First-principles data

Crystal; System; Theory; Remark; Log10 of the equilibrium constant at 25 °C; Standard Gibbs energy of reaction at 25 °C [kJ/mol]
[TiO(H2O)5]²⁺ + C6H6O3 = [Ti(C6H5O3)(OH)(H2O)3]²⁺ + 2 H2O (aqueous); ligand, in any protonation state: maltolate; ωB97M-V/SMD//B3LYP-D4 with no outer waters; not checked against measurements, and ωB97M-V/SMD's mean absolute error on binding constants is 9.3 log units; 3.2; -18.3